Calculated properties

Formula  Case  Functional  Remark  Result
w-AlN  boron at the aluminum position, charge +1, spin 1/2, about Cs symmetry, nucleus: Al with 4 N at 1.86 to 1.88 Å, 1.88 Å from the atom with the most spin, mean of 2 alike  PBEsol on HSE06 geometries  the sign means little, as η is near 1  quadrupole coupling constant CQ(²⁷Al) -3.21 MHz
Zr-alloyed SrTiO3 perovskite with 7 Zr on the Ti sublattice per 8 formula units  one SQS realization, zero-stress geometry, s.g. P-1  r²SCAN+rVV10  not checked against measurements  average Sr bond length 2.685 angstrom; minimum Sr bond distance d_min 2.492 angstrom; CN_eff(Sr) 8.2; greatest distance of any Sr atom from its ideal site 0.20 angstrom; average Zr bond length 2.091 angstrom; minimum Zr bond distance d_min 2.073 angstrom
regular Zn-O bond near the a-SiO2/a-InGaZnO4 interface  0.6 Å into the amorphous SiO2 from interface 1, total charge 0, reaction: Zn-O + HF → Zn-F + H-O  HSE06  one path at one site in one model; an end point may not be fully relaxed; not checked against measurements  ΔE‡ (forward) 1.30 eV; Ea,rev 0.09 eV; reaction energy ΔEr (EFS − EIS) 1.20 eV
gaseous Co(OH)2  name: dihydroxocobalt  B2GP-PLYP-D3(BJ)//ωB97X-D3(BJ)  not checked against measurements; spin-contaminated  EA_vert 0.80 eV; adiabatic EA 1.06 eV
solid Ir(C5H7O3)3 (C5H7O3 has SMILES COC(=O)C=C(C)[O-])  molecular crystal, SG P-1, 2 f.u./primitive cell, hypothetical packing modeled on the Al analog  r²SCAN-D4//rev-vdW-DF2  the same calculation in rev-vdW-DF2 missed its lab check on differences between like compounds  static energy of sublimation ΔE_sub, phonons and molecular vibrations excluded 131.4 kJ/mol; approximate solid-to-gas enthalpy change at 298 K (static energy change − 2RT) 126.4 kJ/mol; dispersion component (D4) of the static energy of sublimation 81.9 kJ/mol
amorphous HfO2 with 6.7 OH per nm²  (cyclopentadienyl)tris(dimethylamido)hafnium adsorbed on a full inhibitor layer of ethanol (bound by EtOH + OH* → C2H5O* + H2O; 5.9 per nm²), less one molecule per cell,, 1.19 nm² cell  rev-vdW-DF2//r²SCAN+rVV10  not checked against measurements; one patch of a glass that a learned potential made  E_ads of the molecule (negative = bound) -0.79 eV
bare Mo(110) vs. amorphous Si3N4 (4.3 nm⁻² NH2, 4.3 nm⁻² NH)  initial uptake of bis(acetylacetonato)dioxomolybdenum after the inhibitor bis(dimethylamino)dimethylsilane (100 Pa; a layer with a one-molecule gap in each cell wherever it stays), 10 Pa precursor partial pressure  transition-state theory on r²SCAN+rVV10 (no better than guessing on published processes)  this method missed its lab check on sticking probabilities; first steps on ideal surfaces, not a film's selectivity; one patch of a glass that a learned potential made; the slab has a lower form; this approach missed its lab check on selectivity; uptake on Mo(110) may be too high; uptake on Si3N4 may be too low  orders of magnitude by which uptake on Mo(110) is faster than on Si3N4 at 150 °C 1.2; orders of magnitude by which uptake on Mo(110) is faster than on Si3N4 at 250 °C 2.2; orders of magnitude by which uptake on Mo(110) is faster than on Si3N4 at 350 °C 3.0
a single Ti adatom on Mo(100)  -  RPBE  the same calculation in r2SCAN+rVV10 missed its lab check on metal adatoms  adatom adsorption energy E_ads (gas-phase atom as zero, negative if bound) -5.305 eV